RhThSi (No. 194) by linear response in PBEsol → electron-phonon coupling parameter λel-ph 2.16
CoLaGe2 (No. 166) by r²SCAN → formation energy from the elements -0.57 eV atom⁻¹
Rb2TiWO6 (R3m) by r²SCAN → formation energy from the elements -2.55 eV atom⁻¹
Pb2MgP2 (No. 166) by r²SCAN → cell volume per atom 25.6 Å³ per atom